Calculated properties

Q: What does RPBE//rev-vdW-DF2 give for transfer of an H atom from adsorbed Mo((CH3)3CN)2(N(CH3)2)2 to the Mo(110) surface, giving Mo((CH3)3CN)2(CH3NCH2)(N(CH3)2)* + H*, with 14.3 Zn atoms per nm² already adsorbed (surface cell area 1.75 nm²) (remark: it binds differently on the clean surface)?
A: The energy of the transition state less that on the clean surface, both relative to the gas is 2.84 eV.

Task: estimate the RPBE//rev-vdW-DF2 result for Rh(CH2CHCH2)(CO)2* dissociation into Rh(CO)2* and CH2CHCH2* on Rh(211) with 7.5 preadsorbed CO per nm² (surface cell area 1.07 nm²) (remark: the layer rearranges into a higher form than its reference, and a lower one may exist; it binds differently on the clean surface; the clean surface's value is doubtful).
Answer: energy of the transition state less that on the clean surface, both relative to the gas 4.04 eV